Simulation summary

BAl2N3 [P3m1] was studied in r²SCAN, where its calculated smallest direct gap equals 4.715 eV.
Mn2NiS2Se [P3m1] (-2% (11-20) biaxial strain) was studied in GGA-PBEsol, where its strain normal to the (11-20) plane equals 1.565 %.
Within GGA-PBEsol, ZrTi3O8 [P2/m] (+3% biaxial strain in the (100) plane) is found to have an electron effective mass of 0.95 electron masses.
SnGe2C3 [Imm2] was studied in rVV10, where its calculated smallest direct gap equals 1.711 eV.
Within GGA-PBE, InGa2Sb3 [P6_3mc] is found to have an elastic constant C44 of 19.47 GPa, a Poisson's ratio (Hill average) of 0.264, a Vickers hardness (empirical estimate) of 3.478 GPa, a longitudinal speed of sound in a polycrystal of 3.670 km/s, a transverse speed of sound in a polycrystal of 2.080 km/s and an elastic Debye temperature of 216.4 K.
YSc3Ga3N7 [R3m] was studied in WC, where its calculated smallest direct gap equals 1.264 eV.
Within GGA-PBE, TiTa3Ru4 [Cmmm] is found to have a formation energy of -0.41 eV per atom.
W3HfS8 [P-6m2] was studied in GGA-PBE, where its calculated band gap equals 0.00 eV.
Within r²SCAN, B2 AuMn (remark: not the ground state) is found to have a density of states within about 0.2 eV of the Fermi level of 0.409 states/eV per atom, a mean Fermi velocity of 9.293 10⁵ m/s, a spin polarisation near the Fermi level of -32.45 %, a shear modulus (Hill average) of 33.37 GPa, a Young's modulus (Hill average) of 91.74 GPa and an elastic constant C11 of 136.7 GPa.
Within GGA-PBEsol, cubic perovskite lead titanium oxide (optimized from Pm-3m input geometry) is found to have a density of 8.354 g/cm³, a mean distance to the nearest neighbour of 2.122 Å, a lattice constant a of 3.920 Å and a shortest distance from Pb to another atom of 2.772 Å. Experiment gives PbTiO3 (Pm-3m) a = 3.96 Å (cubic perovskite). Experiment gives PbTiO3 (macedonite, tetragonal perovskite, P4mm) a density of 7.82 g/cm³.
RhCoAl2 [Fm-3m] was studied in r²SCAN, where its density of states within about 0.2 eV of the Fermi level equals 0.343 states/eV per atom and its mean Fermi velocity equals 3.988 10⁵ m/s.
Within GGA-PBEsol, TaNb2CN2 [P3m1] ((0001) biaxial strain, ε∥ = +1.5%, ε⊥ = 0) is found to have a density of states within about 0.2 eV of the Fermi level of 0.415 states/eV per atom, an energy relative to the unstrained cell of 11.33 meV/atom and a mean in-plane stress, positive in tension of 11.06 GPa.